Computed values

Formula	System	Theory	Remark	Quadrupole coupling C_Q of ⁶⁷Zn [MHz]	Field-gradient asymmetry η
low-density non-crystalline InGaZnO4 (mass density 5.53 g/cm³)	Zn atom (bonded to 5 O at 1.94 to 2.18 Å), undefected host, quenched structure no. 5	DFT-r2SCAN	such values missed their lab check; a learned potential made the glass; the sign means little, as η is near 1	-18.6	1